DFT results

- V3Ni6Al in P21/m, (001) surface: r²SCAN work function 4.0 eV
- Sn10In12Y2PTe23 (010) surface in Imm2, #44: r²SCAN (remark: on the Y2In6Sn4PTe11 side of (010), O next to Y, H to P and Y) dissociation barrier of adsorbed H2O (r2SCAN) 0.61 eV, E_TS for H2O dissociation in r2SCAN -0.29 eV